1. MoCl<sub>3</sub>Br in Immm: r²SCAN+rVV10 heat of formation -1.08 eV/atom
2. BiSbSe<sub>3</sub> in Cm: PET-MAD-S 1.6+D3(BJ) (machine-learned potential) heat of formation -0.37 eV/atom
3. Ca<sub>3</sub>Co<sub>4</sub>Ga<sub>2</sub> in C2/m: DFT-HSE06 (remark: doubtful: it includes the strain energy of another functional's geometry) heat of formation -0.17 eV/atom
4. TiSe<sub>2</sub> in R-3m: rVV10 heat of formation -1.07 eV/atom
5. Au<sub>2</sub>Cu<sub>2</sub>SnBi in I4mm: DFT-HSE06 (remark: doubtful: it includes the strain energy of another functional's geometry) heat of formation -0.05 eV/atom
6. Mg<sub>3</sub>IrAu<sub>2</sub> in P4/mmm: r²SCAN+SOC (remark: doubtful: it includes the strain energy of another functional's geometry) heat of formation -0.52 eV/atom
7. Pd<sub>3</sub>AuBi<sub>6</sub>Sb<sub>2</sub> in R-3: SevenNet-0 (machine-learned potential) heat of formation -0.21 eV/atom
8. HfTi<sub>3</sub>C<sub>2</sub>N<sub>2</sub> in R3m: TM (remark: doubtful: it includes the strain energy of another functional's geometry) heat of formation -1.42 eV/atom
9. AsO<sub>2</sub> in Pnma: PBEsol+D3(BJ) (remark: doubtful: it includes the strain energy of another functional's geometry) heat of formation -1.12 eV/atom [lab value: As2O4 (phase not stated): formation enthalpy = -189.7 kcal/mol (298 K)]
10. Ti<sub>6</sub>TaIn<sub>5</sub> in Cmmm: DFT-PBEsol heat of formation -0.17 eV/atom
11. Sn<sub>3</sub>Mg<sub>2</sub>Se<sub>2</sub>Te<sub>3</sub> in Immm: DFT-r2SCAN heat of formation -0.62 eV/atom
12. CaAg<sub>2</sub>Ga<sub>2</sub> in P4/nmm: DFT-PBEsol heat of formation -0.31 eV/atom
13. Rb<sub>2</sub>LiAs in Cmcm: OFR2 (remark: doubtful: it includes the strain energy of another functional's geometry) heat of formation -0.49 eV/atom
14. Ti2MnTe6 in C2/m: r²SCAN+rVV10 heat of formation -0.68 eV/atom
15. Rb2TiBr6 in Fm-3m: PET-OMat-S+D3(BJ) (machine-learned potential) heat of formation -1.77 eV/atom [lab value: formation enthalpy = -1517 kJ/mol]
16. Rb2K2Mg4Bi3Sb in I4mm: PET-OMAD-S (machine-learned potential) heat of formation -0.52 eV/atom